Simulation summary

compound, space group, case, method, remark, result
AlNbO4, P-4m2, -, r2SCAN, doubtful, electron band mass 0.76 m0
InGe₂TaTe₈, No. 8, -, PBE+D3(BJ), -, lattice parameter a 15.31 angstrom; lattice parameter b 3.918 angstrom; cell parameter along the c axis 11.30 angstrom; mass per unit volume 7.178 g cm⁻³; average distance from each atom to its closest neighbor 2.755 angstrom; β angle of the conventional unit cell 93.92 °
Li₃Ni₄NbO₈, No. 12, spin-restricted, PBE, -, lattice parameter a 11.84 angstrom; lattice parameter b 5.594 angstrom; cell parameter along the c axis 5.512 angstrom; mass per unit volume 5.082 g cm⁻³; average distance from each atom to its closest neighbor 1.953 angstrom
CdSn₃O₄, No. 99, lattice parameters set to MgSn₃O₄ values, HSE06@PBE, -, calculated E_g 0.64 eV
TaMoRe₂, No. 10, -, PBE, -, mass per unit volume 16.98 g cm⁻³; average distance from each atom to its closest neighbor 2.717 angstrom; lattice parameter a 2.759 angstrom; lattice parameter b 4.466 angstrom; cell parameter along the c axis 5.232 angstrom; β angle of the conventional unit cell 100.0 °
NbSiC₂, No. 156, "P3m1-ordered, unlike-pair fraction 38%", SCAN, doubtful: it includes the strain energy of another functional's geometry, relative energy vs. P63mc ordering -53.06 meV/atom
Na₆O₂BrI, No. 123, "(100) in-plane biaxial strain of +1%, no out-of-plane cell relaxation", PBE, -, calculated E_g 1.86 eV
W₃MoO₁₂, No. 75, -, PET-MAD-S 1.6 (machine-learned potential), -, volume per atom 13.6 A^3/atom